Computed values

the reaction Ir(C2H4)2(Cp)* → Ir(C2H4)(Cp)* + C2H4* on Ir(211) precovered with 5.5 H per nm², 1.82 nm² cell
functional: harmonic transition-state theory on optB88-vdW//rev-vdW-DF2
remark: the same calculation in rev-vdW-DF2 missed its lab check on clean surfaces' barriers; may be too fast, as any rise to the separated fragments isn't counted
log10 of the reactive sticking coefficient at 300 °C, neglecting site blocking by the layer: 0.0

elementary step *Si2H6 → 2 *SiH3 on Mo(321) in the presence of 3.6 preadsorbed N(CH3)2 species per nm², periodic surface cell of 1.11 square nanometres
functional: harmonic transition-state theory on RPBE//rev-vdW-DF2
remark: the layer rearranges into a higher form than its reference, and a lower one may exist; getting through the layer probably has a higher barrier; only an estimate, as no saddle converged
log10 of the reactive sticking coefficient at 300 °C, neglecting site blocking by the layer: -20.8

reaction Ru(hfac)2(CO)2* → Ru(CF3C(O)CC(CF3)O)(hfac)(CO)2* + H* on Ru(0001) precovered with 5.0 H per nm², 1.59 nm² cell, hfac: hexafluoroacetylacetonate
functional: harmonic transition-state theory on r2SCAN+rVV10//rev-vdW-DF2
remark: the same calculation in rev-vdW-DF2 missed its lab check on clean surfaces' barriers; the search may have missed a lower arrangement of the layer; any barrier to entering the layer is left out; may be too fast, as any rise to the separated fragments isn't counted
log10 of the reactive sticking coefficient at 300 °C, neglecting site blocking by the layer: 0.0

conversion of surface-bound CH3CH2OH to surface-bound CH3CHOH and one H adatom on Rh(111) with acac preadsorbed at an areal density of 1.9 nm⁻², 1.57 nm² cell, acac: acetylacetonate
functional: harmonic transition-state theory on r2SCAN+rVV10//rev-vdW-DF2
remark: the same calculation in rev-vdW-DF2 missed its lab check on clean surfaces' barriers; any barrier to entering the layer is left out; the slab's lower magnetic state isn't used
log10 of the reactive sticking coefficient at 300 °C, neglecting site blocking by the layer: -1.7